First-principles data

HSE06 predicts that the Mg₂AuAg (110) surface (space group #225) (d_slab = 9.2 Å) has a calculated energy band gap of 0.0 eV.
r2SCAN predicts that the (100) surface of GdCuOSe (space group P4/nmm) (3.9 Å film) has a calculated energy band gap of 1.2 eV.
PET-OMat-S+D3(BJ) (machine-learned potential) gives an Y dopant on a Mg site (site 3 of 3) in Mg₃Zn₅O₈ (space group #160) (on 1 of 9 sublattice sites) a substitution energy E_sub of -0.8 eV.
HSE03 predicts that a Ni dopant on a Co site in Fe₉Co₂Pt (space group #123) (on 1 of 4 sublattice sites) has a near-Fermi-level density of states (DOS, window half-width ≈ 0.4 eV) of 0.335 states/eV per atom, a spin polarisation of the electronic states near the Fermi level of -36.83 %, a net μ_spin per cell of 59.99 μB and a largest atomic spin magnetic moment of 3.207 μB.
DD-PBE0 gives a neutral O vacancy (next to 2 Mn and 1 Ti) in TiMnO4 (space group P21/c) (36-atom cell) a calculated largest spacing between adjacent energy levels near the Fermi level of 1.121 eV, a calculated HOMO-LUMO gap of 1.121 eV, a net μ_spin per cell of 0.000 μB and a largest atomic spin magnetic moment of 3.160 μB.
HSE06 predicts that the LaIrRhSnP (100) surface (space group #129) (d_slab = 6.2 Å) has a near-Fermi-level density of states (DOS, window half-width ≈ 0.2 eV) of 0.375 states/eV per atom.
LDA gives YGa₃ (space group #221) (remark: doubtful) a near-Fermi-level density of states (DOS, window half-width ≈ 0.4 eV) of 0.355 states/eV per atom.
HISS predicts that the CdCo₂F₆ (112̄0) surface (space group #162) (d_slab = 10.3 Å) has an electron affinity χ of 3.6 eV.
SevenNet-0+D3(BJ) (machine-learned potential) predicts that double perovskite MgNd₂TiO₆ has a formation energy of -3.4 eV atom⁻¹.
SevenNet-l3i5 (machine-learned potential) gives a neutral native N interstitial in cubic trihafnium tetranitride (space group #220) (N-rich limit, 28-atom supercell) a defect formation enthalpy ΔHf of 2.7 eV.
r2SCAN+rVV10 gives the Fr₂WBr₆ (111) surface (space group #225) (d_slab = 18.5 Å) a near-Fermi-level density of states (DOS, window half-width ≈ 0.2 eV) of 1.385 states/eV per atom.
AM05 predicts that a Li dopant on a Mg site (site 5 of 5) in Mg₁₅Co (space group #187) (on 1 of 45 sublattice sites) has a near-Fermi-level density of states (DOS, window half-width ≈ 0.4 eV) of 0.542 states/eV per atom, a spin polarisation of the electronic states near the Fermi level of -29.36 % and a largest atomic spin magnetic moment of 1.179 μB.
r2SCAN gives a neutral Pt vacancy (next to 4 Ir and 8 Pt) in Ir₄Pt₅ (space group #139) (cell size N_atoms = 27) a near-Fermi-level density of states (DOS, window half-width ≈ 0.4 eV) of 1.258 states/eV per atom.
HSE06 gives the Hf₅MnFe₄ (110) surface (space group #123) (d_slab = 4.4 Å) a total magnetic moment per atom of 0.7 μ_B/atom.
HSE06 predicts that the Co₂Ag₃Cu (112̄0) surface (space group #156) (d_slab = 6.7 Å) has a near-Fermi-level density of states (DOS, window half-width ≈ 0.2 eV) of 0.209 states/eV per atom, a spin polarisation of the electronic states near the Fermi level of -1.90 % and a largest atomic spin magnetic moment of 2.187 μB.
LDA gives a neutral N vacancy (site 1 of 3) in Ga₆Al₂N₃As₅ (space group #1) (cell size N_atoms = 32) a calculated HOMO-LUMO gap of 0.000 eV.
HSE06 gives a neutral Mo vacancy (site 1 of 4) in TaMo15 (space group Pm-3m) (32-atom cell, Ta-rich) (remark: doubtful: it includes the strain energy of another functional's geometry) a defect formation enthalpy ΔHf of 4.3 eV.
TASK predicts that SrCuInS₃ (space group #11) (remark: doubtful) has a reciprocal of the direction-averaged inverse hole effective mass of 1.466 m0.
PET-OMat-S (machine-learned potential) gives a neutral Sn antisite on the Se site (next to 3 Ca, 1 Mn and 2 Sn) in Ca₂MnSnSe₄ (space group #10) (supercell size: 32 atoms, reference: pure elements) a defect formation enthalpy ΔHf of 3.2 eV.
HISS gives a neutral K vacancy in KRuO₃ (space group #148) (cell size N_atoms = 70) (remark: doubtful: the cells may differ in a second way, such as a distortion that only some of them made, so their differences needn't come from the stated change) a near-Fermi-level density of states (DOS, window half-width ≈ 0.4 eV) of 0.139 states/eV per atom.
r2SCAN gives a Cl dopant on a Se site (site 1 of 2) in Y₄ZnSe₃ (space group #139) (on 1 of 12 sublattice sites) a unit cell dimension a of 5.783 Å, a c lattice constant of 11.57 Å, an average nearest-neighbor distance at the 6-coordinate dopant site of 2.950 Å and a volumetric strain based on volume per atom of -0.303 %.
Measurements on Zn2GeO4 (hexagonal, R-3) find a refractive index of 1.802 (at 589 nm, along c). DD-PBE0 gives zinc orthogermanate (space group #122) a strong-absorption edge at α = 10 × 10⁴ cm⁻¹ of 5.113 eV, a reflectance (589 nm) of 7.569 %, a real part of the complex refractive index at 589 nm of 1.759, a k (589 nm) of 0.000, a real part of the complex refractive index at 193 nm of 1.899 and a k (193 nm) of 0.266.
GFN1-xTB (tight binding) gives GeSi13C2 (space group Cm) a near-Fermi-level density of states (DOS, window half-width ≈ 0.4 eV) of 0.188 states/eV per atom.
r2SCAN predicts that a neutral C vacancy (site 2 of 2) in Hf₄Nb₂Al₃C₃ (space group #15) (supercell size: 24 atoms, reference: pure elements) has a defect formation enthalpy ΔHf of 3.5 eV.
PET-OMat-S (machine-learned potential) predicts that HfMoSn₂Se₈ (space group #12) (remark: doubtful: it includes the strain energy of another functional's geometry) has a formation energy of -0.5 eV atom⁻¹.
PBEsol+DMFT gives the VPd₃ (0001) surface (space group #194) (d_slab = 4.4 Å) a largest long-lived d-shell local moment in the paramagnetic state of 2.057 μB and a largest instantaneous d-shell magnetic moment of 2.648 μB.
r2SCAN predicts that a N dopant on an O site in Ca₄OCl₆ (space group #186) (on 1 of 4 sublattice sites) has a net μ_spin per cell of 1 μB.
LDA gives a P dopant on a C site (site 2 of 2) in Si₈C₇Ge (space group #216) (on 1 of 28 sublattice sites) (remark: doubtful: it includes the strain energy of another functional's geometry) a substitution energy E_sub of 0.5 eV.
r2SCAN+rVV10 gives the IrPtSn₄ (101) surface (space group #123) (d_slab = 7.4 Å) an electron work function of 4.3 eV.
PET-MAD-S 1.6 (machine-learned potential) predicts that Nb₃V₈Ru (space group #160) has a Hill shear modulus of 51.72 GPa, an isotropic Young's modulus in the Voigt–Reuss–Hill (VRH) scheme of 139.8 GPa, a C11 of 224.7 GPa, a C12 of 118.2 GPa, a C13 of 126.5 GPa and a C33 of 218.2 GPa.
r2SCAN+SOC gives TiMo₃Te₈ (space group #187) a near-Fermi-level density of states (DOS, window half-width ≈ 0.4 eV) of 0.234 states/eV per atom.
vdW-DF-C09 predicts that the Lu₂Pt (001) surface (space group #62) (d_slab = 12.7 Å) has a near-Fermi-level density of states (DOS, window half-width ≈ 0.2 eV) of 0.972 states/eV per atom.